Computed values

[PET-OMat-S (machine-learned potential)] trigonal Ge3Si (#156): average volume per atom = 22.9 A^3/atom
[SevenNet-0 (machine-learned potential)] orthorhombic MgCd3S2Se2 (#38): average volume per atom = 27.3 A^3/atom
[PBEsol] L11 NiCu: average volume per atom = 10.7 A^3/atom
[r2SCAN+D3(BJ)] orthorhombic NbNBr (#31), +0.5% uniaxial strain along [100]: average volume per atom = 21.4 A^3/atom